{"formula": "In6TeS5", "case": "sheet, +0.75% uniaxial strain along a shortest lattice vector", "xc": "DFT (PBE)", "remark": "doubtful", "electron affinity χ [eV]": 4.41}
{"formula": "ordered WS1.5Se0.5", "case": "isolated sheet", "xc": "HSE06@PBE", "electron affinity χ [eV]": 3.48}
{"formula": "Al4TeSe2S", "case": "isolated sheet", "xc": "HSE06@PBE", "remark": "doubtful", "electron affinity χ [eV]": 3.65}
{"formula": "Pt2TiS2Se4", "case": "isolated sheet", "xc": "r2SCAN meta-GGA", "remark": "doubtful", "electron affinity χ [eV]": 4.97}
{"formula": "WO2", "case": "sheet", "xc": "HSE06@PBE", "electron affinity χ [eV]": 4.47}
{"formula": "GST124", "case": "isolated sheet", "xc": "HSE06@PBE", "remark": "doubtful", "electron affinity χ [eV]": 4.46}
{"formula": "BiSb3S6", "case": "sheet, on the lattice of BiSb3Se6", "xc": "DFT-LDA", "remark": "doubtful", "electron affinity χ [eV]": 5.77}
{"formula": "ordered Cd0.5Zn0.5Br2", "case": "isolated sheet, at the lattice parameters of CdZnCl4", "xc": "HSE06 hybrid DFT", "electron affinity χ [eV]": 3.03}
{"formula": "PtSnS4", "case": "isolated sheet", "xc": "r2SCAN meta-GGA", "electron affinity χ [eV]": 4.98}
{"formula": "germanium monoselenide", "case": "isolated sheet, +4.8% uniaxial strain along the shortest lattice vector", "xc": "optB86b-vdW", "remark": "doubtful: the k-points may have missed a band edge, or a crossing of bands", "electron affinity χ [eV]": 3.81}
{"formula": "boron nitride", "case": "isolated sheet, biaxial strain ε_∥ = +1%", "xc": "DFT (PBE)", "electron affinity χ [eV]": 1.29}
{"formula": "InBiSnTe4", "case": "isolated sheet", "xc": "HSE06@PBE", "remark": "doubtful", "electron affinity χ [eV]": 4.46}
{"formula": "ordered WSe1.5S0.5", "case": "isolated sheet, biaxial strain ε_∥ = +0.5%", "xc": "DFT (PBEsol)", "remark": "doubtful", "electron affinity χ [eV]": 3.79}
{"formula": "germanium monosulfide", "case": "isolated sheet, biaxial strain ε_∥ = +1.5%", "xc": "HSE06@PBE", "remark": "doubtful: the step to a band edge, which was taken from another method's bands, may not hold here", "electron affinity χ [eV]": 3.00}
{"formula": "ordered In0.75Ga0.25Te", "case": "isolated sheet, at the lattice parameters of In3GaSe4", "xc": "DFT (PBEsol)", "remark": "doubtful", "electron affinity χ [eV]": 3.80}
{"formula": "InBi2SbTe6", "case": "isolated sheet", "xc": "DFT (PBE)", "remark": "doubtful", "electron affinity χ [eV]": 4.75}
{"formula": "Pt2SnS2Te3Se", "case": "isolated sheet, uniaxial Δa/a_0 = +2.4% at fixed transverse dimensions, with a the shortest lattice vector", "xc": "PBE0@PBE", "remark": "doubtful", "electron affinity χ [eV]": 3.72}
{"formula": "ordered W0.5Mo0.5Se2", "case": "isolated sheet, uniaxial Δa/a_0 = +2.4% at fixed transverse dimensions, with a the shortest lattice vector", "xc": "DFT (PBEsol)", "electron affinity χ [eV]": 3.84}
{"formula": "gallium(II) sulfide", "case": "isolated sheet", "xc": "DFT-LDA", "electron affinity χ [eV]": 4.23}
{"formula": "SnPbO2", "case": "isolated sheet, +0.75% uniaxial strain along the shortest lattice vector", "xc": "DFT (PBEsol)", "remark": "doubtful", "electron affinity χ [eV]": 3.16}
{"formula": "MoSSe", "case": "isolated sheet", "xc": "HSEsol", "remark": "doubtful", "electron affinity χ [eV]": 4.42}
{"formula": "SnSr5O6", "case": "isolated sheet", "xc": "DFT (PBE)", "remark": "doubtful", "electron affinity χ [eV]": 0.97}
{"formula": "GeBiSbTe4", "case": "isolated sheet, in-plane uniaxial ε = +2%, ⊥ shortest lattice translation", "xc": "DFT-LDA", "remark": "doubtful", "electron affinity χ [eV]": 5.36}
{"formula": "Bi2Se2Te", "case": "sheet, +1.5% biaxial strain in its plane", "xc": "PBEsol+D3(BJ)", "electron affinity χ [eV]": 4.84}